Simulation summary

Calculations on dissociative ionization of gaseous InCl2(OH2) into InCl(OH2) + Cl⁺ + 2 e⁻ by electron impact with CCSD(T)//ωB97X-D3(BJ) (remark: not checked against measurements) yield a thermochemical threshold energy at 0 K of 14.93 eV.
Calculations on the gas-phase dissociative electron attachment e⁻ + HfH2F → HfHF + H⁻ with CCSD(T)//ωB97X-D3(BJ) (remark: not checked against measurements; a structure keeps a stray imaginary mode) yield a thermochemical threshold energy at 0 K of 2.40 eV.
Calculations on the gas-phase dissociative electron attachment e⁻ + GaHMe → GaH + CH3⁻ with PBE0-D3(BJ)//ωB97X-D3(BJ) (remark: not checked against measurements) yield a thermochemical threshold energy at 0 K of 1.60 eV.
Calculations on the gas-phase dissociative electron attachment e⁻ + tBuI → tBu⁻ + I (parent molecule: tert-butyl iodide) with CCSD(T)//ωB97X-D3(BJ) (remark: not checked against measurements) yield a thermochemical threshold energy at 0 K of 2.31 eV.